First-principles data

[r²SCAN+rVV10] HgZn₆O₇ (P2₁): density = 6.81 g/cm3, energy relative to competing phases = 30 meV atom⁻¹, cohesion energy = 3.66 eV per atom
[r2SCAN] Sr₃HfTiGeO₉ (P3m1): cell volume per atom = 12.2 Å³ per atom
[PBEsol] NaBa₄B₃N₆ (Im-3m): bulk elastic modulus = 69 GPa
[r2SCAN] Y₇V₈O₂₄ (P1): bulk elastic modulus = 192 GPa